Computed values

According to transition-state theory on rev-vdW-DF2//r2SCAN+rVV10, the reaction RuO4 → RuO3* + O* at a full inhibitor layer of methanethiol (bound by MeSH → CH3S* + ½ H2; 6.1 per nm²), less one molecule per cell, on bare Cu(111) (1.48 nm² cell, gas at 10 Pa) (remark: not checked against measurements; an unconfirmed saddle; the inhibitors move aside, over an unknown barrier; with estimated vibrations) has a k_B T² d ln k/dT for the reaction from the adsorbed state at 250 °C of 0.95 eV, a common logarithm of the forward reaction rate coefficient (per second, from the adsorbed state) at 250 °C of 4.0, a log10 k_r (reverse reaction, k_r in s⁻¹) at 250 °C of 12.1 and a log10 of the forward turnover frequency in s⁻¹ at 250 °C, neglecting the reverse reaction of 3.8.

At the transition-state theory on r2SCAN+rVV10 level, the reaction GeCl4 → GeCl3* + Cl* on Ge(100)-(2×1), with one H on each dimer atom (1.28 nm² cell, gas at 10 Pa) (remark: this method missed its lab check on sticking probabilities; from a constrained structure, not a true saddle; with estimated vibrations) shows a k_B T² d ln k/dT for the reaction from the adsorbed state at 250 °C of 1.07 eV, a log10 of the prefactor of the reaction from the adsorbed state in s⁻¹ at 250 °C of 12.4, a common logarithm of the forward reaction rate coefficient (per second, from the adsorbed state) at 250 °C of 2.1, a log10 k_r (reverse reaction, k_r in s⁻¹) at 250 °C of -1.0 and a log10 of the forward turnover frequency in s⁻¹ at 250 °C, neglecting the reverse reaction of -6.9.

According to transition-state theory on r2SCAN+rVV10, the reaction Mo(NtBu)2(NMe2)2 → Mo(NtBu)2(NMe2)* + NMe2* (Mo(NtBu)2(NMe2)2 = bis(tert-butylimido)bis(dimethylamido)molybdenum) at a full inhibitor layer of acetylacetone (enol) (bound by Hacac → C5H7O2* + ½ H2; 3.3 per nm²), less one molecule per cell, on bare Mo(110) (1.54 nm² cell, gas at 10 Pa) (remark: not checked against measurements; with estimated vibrations) has a k_B T² d ln k/dT for the reaction from the adsorbed state at 250 °C of 1.58 eV, a log10 of the prefactor of the reaction from the adsorbed state in s⁻¹ at 250 °C of 8.5, a common logarithm of the forward reaction rate coefficient (per second, from the adsorbed state) at 250 °C of -6.7 and a log10 of the forward turnover frequency in s⁻¹ at 250 °C, neglecting the reverse reaction of -14.1.

According to transition-state theory on rev-vdW-DF2//r2SCAN+rVV10, the reaction Ge-H* + Hf(NMe2)4 → Ge-Hf(NMe2)3* + HNMe2 (Hf(NMe2)4 = tetrakis(dimethylamido)hafnium) on Si0.5Ge0.5(100)-(2×1), with one H on each dimer atom (1.22 nm² cell, gas at 10 Pa) (remark: this method missed its lab check on sticking probabilities; one random arrangement of the alloy) has a k_B T² d ln k/dT for the reaction from the adsorbed state at 250 °C of 0.25 eV, a common logarithm of the forward reaction rate coefficient (per second, from the adsorbed state) at 250 °C of 10.2, a log10 k_r (reverse reaction, k_r in s⁻¹) at 250 °C of 10.6 and a base-10 logarithm of the reactive sticking coefficient, 250 °C of -3.7.